DFT results

r2SCAN+rVV10 run on Rb3Pm3PaS8 in R-3m, rhombohedral finished: mean Bader basin volume (Rb) = 28.4 Å³, mean Bader basin volume (Pm) = 18.7 Å³, mean Bader basin volume (Pa) = 20.2 Å³, mean Bader basin volume (S) = 34.5 Å³